DFT results

| compound | space group | system | functional | remark | result |
|---|---|---|---|---|---|
| ordered InSbSe<sub>0.25</sub>S<sub>0.75</sub> | No. 8 | - | HSE06+D3 | - | density 4.839 g/cm³; mean distance to the nearest neighbour 2.628 Å; lattice constant a 13.24 Å; lattice constant b 8.000 Å; lattice constant c 8.497 Å; β of the conventional cell 121.2 ° |
| In<sub>3</sub>Te<sub>4</sub> | No. 166 | Au<sub>In</sub> (site 2 of 2), 1 in 12 | r²SCAN | doubtful: it includes the strain energy of another functional's geometry | substitution energy 1.3 eV |
| cadmium oxide (CdO) | No. 194 | (0001) slab, 11.8 Å film | TASK | - | electron affinity 3.5 eV |
| ScZn2 | P6/mmm | - | LDA | - | density of states within about 0.2 eV of the Fermi level 0.736 states/eV per atom; mean Fermi velocity 4.554 10⁵ m/s |
| In5P4As | I-4 | (100) surface, 9.3 Å film | r²SCAN | - | mean distance to the nearest neighbour 2.517 Å; distance between the film's outermost nuclei 8.950 Å; shortest distance between two atoms 2.231 Å |
| AgTlO<sub>2</sub> | No. 166 | - | r2SCAN+D4 | - | density of states within about 0.2 eV of the Fermi level 0.216 states/eV per atom; mean Fermi velocity 2.108 10⁵ m/s |
| Nb<sub>4</sub>SiC<sub>2</sub> | No. 63 | - | r²SCAN | - | density of states within about 0.4 eV of the Fermi level 0.388 states/eV per atom |
| Ti<sub>3</sub>AuAl<sub>2</sub> | No. 65 | (100) slab, 7.8 Å film | r2SCAN+D3(BJ)+SOC | - | density of states within about 0.2 eV of the Fermi level 1.033 states/eV per atom |
| MgSc<sub>5</sub>N<sub>6</sub> | No. 12 | (010) slab, 14.2 Å film | GGA-PBEsol | - | density of states within about 0.2 eV of the Fermi level 0.384 states/eV per atom |
| MgZr3Pt2PdIn2 | Amm2 | (010) surface, 19.6 Å film | r²SCAN | - | density of states within about 0.2 eV of the Fermi level 0.652 states/eV per atom |
| ordered Sc<sub>2</sub>Co<sub>3</sub>In<sub>0.5</sub>Ga<sub>0.5</sub> | No. 164 | - | GGA-PBEsol | - | shear modulus (Hill average) 45.27 GPa; Young's modulus (Hill average) 122.5 GPa; highest zone-centre vibration of the computed cell 306.5 cm⁻¹; energy of mixing from Sc2Co3Ga and Sc2Co3In in the P63/mmc structure 7.650 meV/atom; Poisson's ratio (Hill average) 0.353; longitudinal speed of sound in a polycrystal 5.347 km/s |
| ZrV2 | P63/mmc | - | HSE06 | - | density of states within about 0.4 eV of the Fermi level 1.311 states/eV per atom |